Calculated properties

LAK on r²SCAN geometries predicts that a Zn atom (neighbours O at 1.90, 1.90 and 1.91 Å; nearest metal Zn at 2.74 Å; 2.08 Å from the defect) at an O vacancy (charge +2; the missing O was bonded to 4 Zn; nearest metals Zn at 2.0 Å, Zn at 2.1 Å, Zn at 2.3 Å, Zn at 2.5 Å and Zn at 3.3 Å) in amorphous In-Zn-O with In:Zn = 1:5 (remark: such values missed their lab check; a learned potential made the glass; includes a lasting rearrangement of the glass) has a C_Q (e²qQ/h) of ⁶⁷Zn of 53.0 MHz and an electric-field-gradient (EFG) asymmetry η of 0.06.
r²SCAN predicts that a Zn atom (bonded to 4 O; 2.72 Å from the defect) at an O vacancy (charge 0; the missing O was bonded to 1 Ga and 2 Zn; nearest metals Zn at 1.6 Å, Zn at 1.6 Å, Ga at 2.4 Å, Zn at 2.7 Å and Zn at 2.8 Å) in amorphous Ga-Zn-O with Ga:Zn = 1:5 (remark: such values missed their lab check; a learned potential made the glass) has a C_Q (e²qQ/h) of ⁶⁷Zn of -16.0 MHz and an electric-field-gradient (EFG) asymmetry η of 0.54.